{"formula": "GaAlNAs", "sg": "P3m1, trigonal", "xc": "DFT (r2SCAN)", "remark": "doubtful", "near-Fermi-level density of states (DOS, window half-width ≈ 0.2 eV) [states/eV per atom]": 0.118}